Calculated properties

| compound | space group | system | functional | result |
|---|---|---|---|---|
| Al₃NPAs | Imm2 | -3% (001) biaxial strain | DFT (r2SCAN) | longest N–neighbour distance in the first coordination sphere 2.007 Å; out-of-plane strain normal to (001) 3.474 % |
| B₂NP | Pmn2₁ | pressurized to 12 GPa | DFT (r2SCAN) | longest N–neighbour distance in the first coordination sphere 1.689 Å; ΔV/V -4.709 % |
| N₂S₃O | Cc | pressurized to 2 GPa | r²SCAN+D3(BJ) | longest N–neighbour distance in the first coordination sphere 1.631 Å; ΔV/V -10.89 % |
| Sc2AlN3 | Immm | -1% uniaxial strain along [001] | hybrid DFT (HSE06) | longest N–neighbour distance in the first coordination sphere 2.233 Å; strain averaged over the two transverse directions 0.201 % |